Computed values

We ran HSE06 on Cs₃Y₂PdSb₃ (Pmmn, orthorhombic) and found that its calculated electronic band gap is 1.27 eV. When BeCO3 (Ama2) is calculated with HSE06, the calculated electronic band gap is 7.90 eV. When TlLaSe₂ (I4₁/amd, tetragonal) is calculated with HSEsol, the calculated electronic band gap is 1.06 eV. We ran HSE06 on HgPdS₂ (C2/m, monoclinic) and found that its calculated electronic band gap is 1.72 eV. When SrCa2MoO6 (P-1) is calculated with r2SCANh, the calculated electronic band gap is 3.75 eV. When TiI₂F₂ (R3, rhombohedral) is calculated with HSE06, the calculated electronic band gap is 1.95 eV. We ran HSE06 on Zr(HPO3)2 (P-3) and found that its calculated electronic band gap is 6.22 eV. We ran HSE06 on K₂Ti₅O₈N₂ (C2/m, monoclinic) and found that its calculated electronic band gap is 3.39 eV.